{"formula": "Si (silicon)", "case": "(H_{i} + F_{i}) complex, in its lowest form at each charge", "xc": "DFT-r2SCAN", "lowest principal value of the force dipole tensor at defect charge q = 0 (positive when it dilates the crystal) [eV]": 5.6, "median of the three elastic dipole tensor eigenvalues for the defect with charge 0 (positive when the crystal tends to expand) [eV]": 5.6, "maximum eigenvalue of the elastic dipole tensor Pij for q = 0 (positive = expansive) [eV]": 16.7}
{"formula": "4H-SiC", "sg": "P63mc", "case": "F on C's site next to interstitial F, in its lowest form at each charge", "xc": "DFT-HSE06", "remark": "not checked against measurements", "lowest principal value of the force dipole tensor at defect charge q = 0 (positive when it dilates the crystal) [eV]": 14.7, "median of the three elastic dipole tensor eigenvalues for the defect with charge 0 (positive when the crystal tends to expand) [eV]": 15.7, "maximum eigenvalue of the elastic dipole tensor Pij for q = 0 (positive = expansive) [eV]": 21.1}